Simulation summary

| compound | space group | theory | result |
|---|---|---|---|
| orthorhombic ordered GaP0.25As0.5Sb0.25 | Pmm2, No. 25 | r²SCAN | density 5.141 g/cm³; mean distance to the nearest neighbour 2.435 Å; lattice constant a 4.053 Å; lattice constant b 8.119 Å; lattice constant c 5.706 Å; mean distance from the Ga site to its 4 nearest neighbours 2.483 Å |
| Rb4K2OTe2 | I4/mmm | r²SCAN | density 3.490 g/cm³; mean distance to the nearest neighbour 2.859 Å; lattice constant a 7.684 Å; lattice constant c 11.14 Å; mean distance from Rb to its nearest neighbour 2.621 Å; mean distance from K to its nearest neighbour 2.516 Å |
| monoclinic Ag2 Cu1 Zn1 | C2/m, No. 12 | r²SCAN | density 9.479 g/cm³; mean distance to the nearest neighbour 2.729 Å; lattice constant a 9.003 Å; lattice constant b 2.844 Å; lattice constant c 4.809 Å; β of the conventional cell 101.2 ° |
| rhombohedral Cd1 In1 Sb1 Se1 | R3m, No. 160 | r²SCAN | density 5.513 g/cm³; mean distance to the nearest neighbour 2.712 Å; lattice constant a 4.518 Å; lattice constant c 21.88 Å; mean distance from the Sb site to its 4 nearest neighbours 2.786 Å |